* tetragonal silicon disulfide (I-42d, #122), +1.12% shear strain between [110] and [001]: optB86b-vdW strain energy per atom 0.332 meV atom⁻¹, shear stress component 0.437 GPa
* Hf2O8SiSn (P2/m, #10): DFT-HSE06 D_calc 7.785 g/cc, average nearest-neighbor distance 1.940 Å, unit cell dimension a 4.643 Å, lattice parameter b 3.099 Å, lattice parameter c 9.369 Å, conventional-cell β 91.53 °
* PtS3Se5Zr3 (P3m1, #156): DFT-HSE06 effective mass of electrons 0.61 mₑ
* Nb2TaW5 (I4/mmm, #139), on the lattice of TaW5Mo2: DFT-r2SCAN average nearest-neighbor distance 2.752 Å, ⟨dNN⟩ (Nb site, 8-fold coordination) 2.752 Å
* KLaSe2 (P-3m1, #164): B3LYP theoretical Eg^dir 3.928 eV
* ReSSe (F-43m): rev-vdW-DF2 hole eff. mass (directional harmonic avg.) 0.528 mₑ, maximum zone-centre vibrational frequency of the computational cell 463.1 cm^-1
* KNN (R3m, #160): r2SCAN+D3(BJ)-ATM (remark: doubtful: the cell and its end members may not have kept one structure) alloy formation enthalpy from the R3m parent compounds KNbO3 and NaNbO3 3.016 meV atom⁻¹
* ordered AlSb0.75As0.25 (P21, #4): DFT-PBEsol bulk modulus K 56 GPa
* NiPdV4 (Cmmm, #65), -3% biaxial strain in the (001) plane: DFT-r2SCAN maximum first-shell bond length around vanadium 2.786 Å, lattice strain Δd/d0 of the (001) planes 5.309 %
* NbS8Sn3 (P-3m1, #164): rVV10 near-Fermi-level density of states (DOS, window half-width ≈ 0.4 eV) 0.321 states/eV per atom
* L12 Ni3Pd: DFT-HSE06 lowest optical phonon frequency at Γ (imaginary shown as negative) 152.3 cm^-1
* CdHg2Te5Zn2 (I-4m2, #119): MACE-MPA-0 (machine-learned potential) elastic stiffness coefficient c44 21.57 GPa, Poisson's ratio νH in the Hill approximation 0.322, isotropic aggregate VP 3.061 km/s, polycrystalline shear wave velocity 1.569 km/s, θD^el 161.7 K